DFT results

## Ag4CaAs2 (R-3m)
PET-OMat-S (machine-learned potential) results
K0: 64 GPa

## MgLaIr2Ge2 (P-3m1)
PBEsol results
K0: 121 GPa

## Ba2HfFeO6 (Fm-3m)
PBEsol results
remark: doubtful
K0: 178 GPa

## MgCdSc8Zr2 (I4/mmm)
PBEsol results
K0: 63 GPa

## Zr2AgCu (P4mm)
PET-MAD-S 1.6 (machine-learned potential) results
K0: 101 GPa

## BaCa2MgO (P4/mmm)
PBEsol results
K0: 37 GPa

## NbAu4 (C2/m)
r2SCAN results
K0: 174 GPa

## Hf2PtH2 (I4/mmm)
PBEsol results
K0: 170 GPa

## Ta8SiC3 (P-3m1)
SevenNet-l3i5 (machine-learned potential) results
K0: 206 GPa

## TiNbV4 (F-43m)
PBEsol results
K0: 179 GPa

## Sr4PbTe5 (I4/m)
MACE-MPA-0 (machine-learned potential) results
K0: 36 GPa

## SiGe (Pnnm)
PET-OMAD-S (machine-learned potential) results
K0: 76 GPa

## PtRuNi2Si2 (P4mm)
PBEsol results
K0: 244 GPa

## WMo2VC4 (Pmm2)
SevenNet-l3i5 (machine-learned potential) results
K0: 363 GPa

## NaScSeTe (R3m)
vdW-DF-C09 results
K0: 42 GPa

## ZrNiSi (P-62m)
MACE-MPA-0 (machine-learned potential) results
K0: 168 GPa

## Ti4GaPb (P-6m2)
PET-MAD-S 1.6 (machine-learned potential) results
K0: 108 GPa

## V3IrPt2 (C2/m)
PET-OMat-S (machine-learned potential) results
K0: 241 GPa

## LaTiPt2Al (I-4m2)
PBEsol results
K0: 132 GPa

## Ba3GeO5 (P-43m)
PBEsol results
K0: 78 GPa

## Ag2InGaSeTe3 (P1)
PET-OMAD-S (machine-learned potential) results
K0: 46 GPa

## W6AlGe (Pm-3)
HSE06 results
K0: 285 GPa

## Sr2BiCl2 (I4/mmm)
PBEsol results
K0: 30 GPa

## W2AlGaS8 (Cm)
PBEsol results
K0: 64 GPa

## WRuCo2 (P4/mmm)
HSE12s results
K0: 325 GPa

## HfZrSn (P4/nmm)
PBEsol results
K0: 113 GPa

## zinc-blende ZnO
PET-OMAD-S (machine-learned potential) results
K0: 143 GPa
observed: ZnO (wurtzite, P63mc): bulk modulus = 139 GPa (low-temperature limit)

## ScIrCoGa (F-43m)
SevenNet-0 (machine-learned potential) results
K0: 168 GPa

## Sc3Pd2Au (P4/mmm)
HSE06 results
K0: 116 GPa

## Zr4TiHfN6 (P3m1)
PBEsol results
K0: 272 GPa

## Y2InN (P63/mmc)
PBEsol results
K0: 90 GPa

## Al5Bi2AsSb2 (R3m)
PET-OMAD-S (machine-learned potential) results
K0: 48 GPa